Calculated properties

RbTlIn2Cl4 (space group P2/m, no. 10), +3.6% biaxial strain parallel to (010)
functional: DFT-r2SCAN
lowest optical phonon at the zone centre (negative if imaginary): -64.30 cm⁻¹
mean electronic relative permittivity: 3.728
long-wavelength refractive index (mean over directions): 1.931

MnAsS4 (space group C2/m, no. 12)
functional: DFT (LDA)
lowest optical phonon at the zone centre (negative if imaginary): 129.9 cm⁻¹

ordered Ba0.8Ca0.2Se (space group R-3m, no. 166), applied [0001]–[1-100] shear of +1.12%
functional: DFT-r2SCAN
lowest optical phonon at the zone centre (negative if imaginary): 40.52 cm⁻¹

Mg3Cd3Zn2O8 (space group P4mm, no. 99)
functional: MACE-MPA-0 (machine-learned potential)
lowest optical phonon at the zone centre (negative if imaginary): 46.91 cm⁻¹

Rb5AgSOTe (space group P4mm, no. 99)
functional: DFT-PBEsol
lowest optical phonon at the zone centre (negative if imaginary): 30.98 cm⁻¹
mean electronic relative permittivity: 3.378
long-wavelength refractive index (mean over directions): 1.838

Sn2GeS3Se3 (space group P3m1, no. 156)
functional: PET-OMat-S+D3(BJ) (machine-learned potential)
lowest optical phonon at the zone centre (negative if imaginary): 21.56 cm⁻¹

Ga2AlPAs2 (space group Cm, no. 8)
functional: PET-OMat-S (machine-learned potential)
lowest optical phonon at the zone centre (negative if imaginary): 82.23 cm⁻¹
mean lattice thermal conductivity at 300 K: 26.50 W/(m K)
mean lattice thermal conductivity at 300 K with a single isotope of each element: 26.93 W/(m K)

SrSbBiO6 (space group P312, no. 149), under uniaxial strain of -3% in the [11-20] direction
functional: DFT-r2SCAN
lowest optical phonon at the zone centre (negative if imaginary): 108.7 cm⁻¹
mean electronic relative permittivity: 3.634
long-wavelength refractive index (mean over directions): 1.906

Fe2Co3Ni (space group C2/m, no. 12)
functional: DFT-PBEsol
lowest optical phonon at the zone centre (negative if imaginary): 147.1 cm⁻¹

Pb2Se3 (space group R-3m, no. 166)
functional: rVV10
lowest optical phonon at the zone centre (negative if imaginary): 37.08 cm⁻¹

CaYRu2Si2 (space group P4mm, no. 99)
functional: PET-OMat-S (machine-learned potential)
lowest optical phonon at the zone centre (negative if imaginary): 122.3 cm⁻¹

Ti2AlSb3 (space group P-4m2, no. 115)
functional: MACE-MPA-0 (machine-learned potential)
lowest optical phonon at the zone centre (negative if imaginary): 86.46 cm⁻¹